DFT results

formula	system	theory	remark	result
B at the coincidence interface of W(001) with TiN(001)	most stable site, one solute atom per 0.80 nm², matched at 8:9 surface cells, rotated by 45°, TiN strained by -0.2% and -0.2%	r²SCAN	an idealized interface, with no sites tried inside the TiN	solute-to-nearest-N distance for the B solute 1.47 angstrom; q_Bader of the B solute -0.05 e; V_Vor(B solute) 9.8 Å3
B substituting for Si at the metastable form of the coincidence interface of C54 TiSi2(001) with N-terminated wurtzite AlN(000-1)	most stable site, one solute atom per 0.79 nm², matched at 4:9 surface cells, rotated by 0.1°, AlN strained by 2.5% and 1.9%, with a the shortest axis and c the longest	r²SCAN	an idealized interface, with no sites tried inside the AlN; the clean interface may be only metastable	solute-to-nearest-N distance for the B solute 1.57 angstrom; solute-to-nearest-Si distance for the B solute 2.16 angstrom; q_Bader of the B solute -0.42 e; V_Vor(B solute) 11.5 Å3
boron at the coincidence interface joining Ru(0001) to β-Si₃N₄(0001)	most energetically favourable site, 1 impurity atom per 1.58 nm², cell matching 25:3, misorientation 30°, strain on Si₃N₄ 2.6%/2.6%	r²SCAN	an idealized interface, with no sites tried inside the Si3N4	solute-to-nearest-N distance for the B solute 1.43 angstrom; q_Bader of the B solute 0.79 e; V_Vor(B solute) 10.9 Å3